Calculated properties

KNbOBr2Cl2 (C2) by r2SCAN+rVV10 → NN Nb–O separation 1.76 Å, NN Nb–Cl separation 2.41 Å, NN Nb–Br separation 2.55 Å, NN K–Cl separation 3.20 Å
Cs2NaPu3O12 (R-3m) by r2SCAN → conduction-band effective mass parallel to the ab plane 1.4 m_e
tetragonal Ruddlesden-Popper Sr3Hf2O7 (I4/mmm) by r2SCAN → dE_g/dP 10.1 meV/GPa, calculated slope of Eg versus the natural logarithm of volume -1.48 eV, calculated slope of the minimum direct gap vs. ln(V/V0) -0.03 eV, K 146 GPa
Tl2SeO4 (Pnma) by r2SCAN → shear modulus 7.3 GPa, elastic modulus (E) 19.9 GPa, Poisson ratio 0.36, crystallographic density Dx 6.92 g/cm³, K 23.5 GPa, Ranganathan–Ostoja-Starzewski anisotropy index 0.57 [expt.: density 6.875 g/cm³ (orthorhombic, 298 K)]
KZnFeF6 (Imma) by r2SCAN+U → cell volume per atom 15.4 Å³ per atom
Sr2Pd3Zn4Al (P-4m2) by r2SCAN → unscreened plasma energy of the conduction electrons 5.00 eV, lowest of the three principal unscreened plasma energies 4.21 eV, energy of the lowest plasmon mode 11.28 eV, LSPR quality factor −ε′/ε″ (λ = 633 nm) 0.99, solar absorptivity of the opaque material 28 %, T_vis of a 10 nm film 35 %
Cu2ZrSeS2 (C2/m) by r2SCAN → shear modulus 25.5 GPa, elastic modulus (E) 67.2 GPa, Poisson ratio 0.32, crystallographic density Dx 5.18 g/cm³, K 56.7 GPa, Ranganathan–Ostoja-Starzewski anisotropy index 1.2
GdRhZn (Pnma) by r2SCAN → bulk modulus B 106 GPa
CaMg2Pt (Cmcm) by r2SCAN → unscreened plasma energy of the conduction electrons 5.01 eV, lowest of the three principal unscreened plasma energies 4.30 eV, energy of the lowest plasmon mode 8.86 eV, LSPR quality factor −ε′/ε″ (λ = 633 nm) 1.0, solar absorptivity of the opaque material 31 %, T_vis of a 10 nm film 39 %
Y2Hf4Al3N3 (C2/c) by r2SCAN → calculated band gap 0.00 eV
Ba2BePaS5 (P2_1) by r2SCAN+rVV10 → NN Be–S separation 1.97 Å, NN Pa–S separation 2.63 Å, NN Ba–S separation 3.05 Å
CaAlIO6 (P-31c) by r2SCAN → valence-band separation Ev1 − Ev2 0.00 eV